* the gas-phase dissociative ionization e⁻ + SiMe3(iBu) → SiMe2(iBu) + CH3⁺ + 2 e⁻: B2GP-PLYP-D3(BJ)//ωB97X-D3(BJ) (remark: not checked against measurements) thermochemical threshold energy at 0 K 13.59 eV
* gas-phase dissociative ionization e⁻ + PtMe(cod) → PtMe⁺ + cod + 2 e⁻, cod: 1,5-cyclooctadiene: PBE0-D3(BJ)//ωB97X-D3(BJ) (remark: not checked against measurements; lacks the spin-orbit correction) thermochemical threshold energy at 0 K 11.26 eV
* the gas-phase dissociative electron attachment e⁻ + VOCl3 → VOCl2⁻ + Cl: PBE0-D3(BJ)//ωB97X-D3(BJ) (remark: not checked against measurements) thermochemical threshold energy at 0 K 0.35 eV
* gas-phase reaction e + HfF2(OH)2 → OH⁺ + HfF2(OH) + 2e: ωB97M-V//ωB97X-D3(BJ) (remark: not checked against measurements) thermochemical threshold energy at 0 K 18.74 eV
* gas-phase dissociative electron attachment e⁻ + Ti(CF3)(OMe)3 → Ti(CF3)(OMe)2⁻ (rearranged) + OCH3: ωB97M-V//ωB97X-D3(BJ) (remark: not checked against measurements; spin-contaminated) thermochemical threshold energy at 0 K 1.53 eV
* the gas-phase ion-pair formation e⁻ + ClO3F → ClO2F⁺ (as loosely held pieces) + O⁻ + e⁻: r2SCAN-D4//ωB97X-D3(BJ) (remark: not checked against measurements) thermochemical threshold energy at 0 K 13.47 eV
* gas-phase dissociative attachment (e + SiCl3(NiPr2) → NiPr2 + SiCl3⁻): ωB97M-V//ωB97X-D3(BJ) (remark: not checked against measurements) thermochemical threshold energy at 0 K 1.16 eV
* dissociative attachment process e + BeI2 → I + BeI⁻ in the gas phase: r2SCAN-D4//ωB97X-D3(BJ) (remark: not checked against measurements) thermochemical threshold energy at 0 K 2.71 eV